DFT results

Compound & Symmetry & System & Functional & Remark & Direct multiphonon electron capture cross-section at 150 K, charge state +1 [cm²] \\
\hline
alpha-quartz SiO$_{2}$ & P3$_{2}$21 & vacancy–H complex ($\mathrm{V_{O}}$–$\mathrm{H_{i}}$), net spin 0 μB at charge +1 and 1 μB at charge 0 & HSE06 + one-dimensional multiphonon theory & one charge is never the lowest (negative U); one vibration describes it poorly; from an extrapolated curve; such values missed their lab check badly, and real capture can be far faster & 1.6e-14 \\